* α-cristobalite SiO2(101) surface with 4.9 single silanols/nm², etch step (*CH2)Si(CH3)3 + H2O(g) → *CH3 + Si(CH3)3(OH)(g) (H2O breaking the last Si-C back bond), computational cell spanning 1.63 nm² in the surface plane: r2SCAN+rVV10 (remark: charges from the smooth valence density) q_Bader(reacting C) at the TS -1.00 e, q_Bader(reacting Si) at the TS 2.73 e, q_Bader(reacting O) at the TS -1.28 e, q_Bader(reacting H) at the TS 0.11 e